Computed values

crystal, system, method, remark, total electron-impact ionization cross section at 8 eV [Å²], total electron-impact ionization cross section at 10 eV [Å²], total electron-impact ionization cross section at 12 eV [Å²], total electron-impact ionization cross section at 15 eV [Å²], total electron-impact ionization cross section at 20 eV [Å²], total electron-impact ionization cross section at 30 eV [Å²]
gaseous SiH(NH2)2, name: diamidohydridosilicon, binary-encounter-Bethe (BEB) theory on Hartree-Fock orbitals with an ωB97M-V threshold, not checked against measurements, 0.162, 0.530, 0.974, 1.94, 3.73, 6.41
gaseous Ca(allyl)2, name: bis(allyl)calcium, binary-encounter-Bethe (BEB) theory on Hartree-Fock orbitals with an ωB97M-V threshold, not checked against measurements, 0.413, 1.67, 2.78, 4.90, 8.83, 14.3